Computed values

rVV10 predicts that Mo_Te in InSiTe3 (#162) (1 in 18) (remark: doubtful) has a total spin magnetic moment of the cell of 2 Bohr magnetons.
DFT (PBEsol) predicts that the (11-20) surface of LaAuAsH (#156) (10.8 Å film) (remark: doubtful) has a work function Φ of 4.1 eV.
r2SCAN meta-GGA predicts that Co4NiPtAl6 (#12) has an average bond length from Pt to its 14 closest atoms of 2.685 angstrom and an average bond length from Ni to its 14 closest atoms of 2.674 angstrom.
r²SCAN+SOC gives the (010) surface of InGaBP3 (Cm) (3.7 Å film) (remark: doubtful: it includes the strain energy of another functional's geometry) a γ_surf of 0.6 J m-2.
BEEF-vdW predicts that ScZrBi (#139) has a DOS near E_F (about ±0.4 eV) of 0.986 states/eV per atom.
r2SCAN meta-GGA predicts that Zr_W (15-fold site) in pentatungsten trisilicide (#15) (1 in 20) has a b of 9.652 angstrom, a c lattice constant of 4.964 angstrom, an avg. dopant–NN distance (15 neighbors) of 2.919 angstrom and a change in average atomic volume of 1.252 %.
DFT-LDA predicts that the (10-10) surface of NbAu2 (#191) (8.0 Å film) has a DOS near E_F (about ±0.2 eV) of 0.944 states/eV per atom.
r2SCAN meta-GGA gives Sc3Cu2Zn (#123) a DOS near E_F (about ±0.4 eV) of 0.704 states/eV per atom.
HSE06 hybrid DFT gives Mo6NiRh (#200) a mean atomic volume of 15 A^3/atom.
r²SCAN-L predicts that W7Ag (#65) has a DOS near E_F (about ±0.2 eV) of 0.484 states/eV per atom.
DFT-LDA predicts that InAl3P2Sb2 (#160) (remark: doubtful: it includes the strain energy of another functional's geometry) has a formation energy of -0.2 eV/atom.
HSE06 hybrid DFT gives a (110) film of Sn3AsTe2 (about 12 Å thick (on the ordered crystal's own axes), with Ti for the outermost Sn) a calculated VBM–CBM gap of 0.0 eV.